PBEsol ΔSCF on r²SCAN+rVV10 geometries predicts that an N atom (in C8H21N3Ta; bonded to 2 H and Ta) of the adsorbed product of the step N-Ta(NtBu)(NEt2)2* + NH3 → N-Ta(NtBu)(NH2)(NEt2)* + HNEt2 (earlier: Ta(NtBu)(NEt2)3 binds at N-H and loses NEt2 as HNEt2) on β-Si3N4(0001) with 6.0 NH2 and 6.0 NH per nm² (coverage 0.67 per nm²) (remark: its lab check passed, but had no case like this; the product may have lower forms) has an E_B(N 1s) (adsorbate-free surface E_vac = 0, calibrated to one experimental line) of 402.54 eV and a N 1s core-level shift with respect to the substrate line of 1.99 eV.
PBEsol ΔSCF on r²SCAN+rVV10 geometries gives an N atom (in C6H18N3Ti; bonded to 2 C and Ti) of the adsorbed product of the step O-H* + Ti(NMe2)4 → O-Ti(NMe2)3* + HNMe2 on ZrO2(-111) (monoclinic, hydroxylated, bridging OH at 4.5 nm⁻²) (areal coverage of 0.75 per square nanometer) (remark: its lab check passed, but had no case like this; the product may have lower forms) an E_B(N 1s) (adsorbate-free surface E_vac = 0, calibrated to one experimental line) of 402.45 eV.